DFT results

crystal	space group	method	ε′(633 nm)	imaginary part of the dielectric function at 633 nm
orthorhombic Al4Pd2SrY	Amm2, orthorhombic	DFT (r2SCAN)	-0.92	15
Mg3AgZn8	P3m1	DFT (r2SCAN)	-25	42
MoMnCo	Imma	DFT (r2SCAN)	4.1	33
tetragonal MgNSc2Y	P4/mmm, tetragonal	DFT (r2SCAN)	5.4	14
MgHf2Ru5B2	P4/mbm	DFT (r2SCAN)	4.5	15
tetragonal Au3Ba2CaSn4	P-4m2, tetragonal	DFT (r2SCAN)	-1.3	16
tetragonal PtSc2Zn	P4/mmm, tetragonal	DFT (r2SCAN)	-5.2	13
ScNbAs	Pnma	DFT (r2SCAN)	5.5	23